First-principles data

* 4H-SiC (P6$_3$mc, No. 186), gallium at the silicon position next to magnesium at the silicon position (Ga$_{\mathrm{Si}}$–Mg$_{\mathrm{Si}}$), polytype: 4H, defect charge: 0, total spin: 3/2, sites: hexagonal Si and quasi-cubic Si, approx. defect point group: Cs: r2SCAN on HSE06 geometries total net spin on carbon atoms 2.78 electrons, total net spin on gallium atoms 0.01 electrons, total net spin on magnesium atoms 0.14 electrons, total net spin on silicon atoms 0.07 electrons